With r²SCAN, we obtain for tetragonal ordered Cd0.8Zn0.2Se [No. 82] an electron effective mass of 0.10 m_e.
With SCAN+rVV10, we obtain for Cs2SnBrCl3I2 [Fmm2] an electron effective mass of 0.46 m_e.
Calculations on orthorhombic Sc2TiO5 [No. 63] with r2SCAN+D3(BJ) yield an electron effective mass of 3.25 m_e.
Calculations on tetragonal NaBaAgSnSe4 [No. 82] with r²SCAN yield an electron effective mass of 0.26 m_e.
Calculations on Li2TeF6 [P312] with WC yield an electron effective mass of 1.68 m_e.
With PBEsol+D3(BJ), we obtain for orthorhombic Mg2Cd3STe4 [No. 44] an electron effective mass of 0.12 m_e.
With r²SCAN, we obtain for trigonal Zn3SiGe2C3S3 [No. 157] an electron effective mass of 0.34 m_e.
Calculations on monoclinic Sr2Sn3O8 [No. 12] with r²SCAN yield an electron effective mass of 0.36 m_e.
Calculations on a sheet of Ca2PbI6 [P-31m] (3 layers) with vdW-DF3-opt1 yield an electron effective mass of 0.76 m_e.
Calculations on rhombohedral Mg2AlGa3O8 [No. 166] with SG4 yield an electron effective mass of 0.30 m_e.
Calculations on tetragonal Sr3PbTe4 [No. 123] with r2SCAN+rVV10 yield an electron effective mass of 0.18 m_e.
Calculations on NbCl3Br [C2/m] with LDA yield an electron effective mass of 1.28 m_e.
With HSE06, we obtain for tetragonal SrCaZnN2 [No. 107] an electron effective mass of 0.35 m_e.
With HSE06, we obtain for monoclinic Ba4N2ClI [No. 12] (remark: doubtful) an electron effective mass of 0.56 m_e.
With r²SCAN, we obtain for tetragonal ordered NaBr0.2I0.8 [No. 139] an electron effective mass of 0.30 m_e.
Calculations on Zn3HgS3Se [Amm2] with HSE06 yield an electron effective mass of 0.16 m_e.
Calculations on orthorhombic ordered Mg0.5Zn0.5Se [No. 31] with HLE17 yield an electron effective mass of 0.21 m_e.
Calculations on cubic MgZrIrAl [No. 216] with vdW-DF3-opt1 yield an electron effective mass of 1.16 m_e.
With TASK, we obtain for a 2D sheet of tetragonal ordered AuBr0.5I0.5 [No. 101] (2L) an electron effective mass of 1.20 m_e.
Calculations on Cs2MoOF5 [I4mm] with PBEsol yield an electron effective mass of 4.96 m_e.
With LDA, we obtain for orthorhombic Cs2RbTaS2Se2 [No. 42] an electron effective mass of 0.85 m_e.
Calculations on trigonal Mg2CdZnSe4 [No. 156] with r2SCAN+D3(BJ)-ATM yield an electron effective mass of 0.16 m_e.
With r²SCAN, we obtain for monoclinic In6P5As [No. 5] an electron effective mass of 0.06 m_e.
With PBEsol, we obtain for tetragonal Mg2AgGaSe4 [No. 121] an electron effective mass of 0.13 m_e.